According to rev-vdW-DF2, an ordered monolayer of the carboxylic acid C7H6O2 (R-COOH → RCOO* + ½ H2, R = phenyl) on bare Mo(110) (4.09 molecules per nm², 2 per cell) (remark: not checked against measurements) has a work function of the bare surface of 4.85 eV.
According to optB88-vdW on rev-vdW-DF2 geometries, an ordered monolayer of the carboxylic acid C13H10O2 (R-COOH → RCOO* + ½ H2, R = biphenyl-4-yl) on clean copper (111) surface (areal density 4.55 nm⁻², 2-molecule supercell) (remark: not checked against measurements; noisy by about 0.05 eV) has a work function of the bare surface of 5.09 eV.
According to optB88-vdW on rev-vdW-DF2 geometries, an ordered monolayer of the thiol C11H24OS (R-SH → RS* + ½ H2, R = 11-hydroxyundecyl) on bare TiN(100) (3.74 molecules per nm², 1 per cell) (remark: not checked against measurements; noisy by about 0.05 eV) has a work function of the bare surface of 3.20 eV.
According to BEEF-vdW on rev-vdW-DF2 geometries, an ordered monolayer of the thiol C8H18S (R-SH → RS* + ½ H2, R = octyl) on bare Au(111) (3.92 molecules per nm², 2 per cell) (remark: not checked against measurements; without the herringbone reconstruction) has a work function of the bare surface of 5.39 eV.
At the rev-vdW-DF2 level, an ordered monolayer of the thiol C8H18S (R-SH → RS* + ½ H2, R = octyl) on clean iridium (111) surface (areal density 5.24 nm⁻², 1-molecule supercell) (remark: not checked against measurements) shows a work function of the bare surface of 5.79 eV.
According to optB88-vdW on rev-vdW-DF2 geometries, an ordered monolayer of the phosphonic acid C2H7O3P (R-PO(OH)2 → RPO3H* + ½ H2, R = ethyl) on clean cobalt (0001) surface (areal density 3.17 nm⁻², 1-molecule supercell) (remark: not checked against measurements; noisy by about 0.05 eV) has a work function of the bare surface of 5.24 eV.
At the optB88-vdW on rev-vdW-DF2 geometries level, an ordered monolayer of the phosphonic acid C4H11O3P (R-PO(OH)2 → RPO3H* + ½ H2, R = butyl) on clean tungsten (110) surface (areal density 3.54 nm⁻², 1-molecule supercell) (remark: not checked against measurements; noisy by about 0.05 eV) shows a work function of the bare surface of 5.06 eV.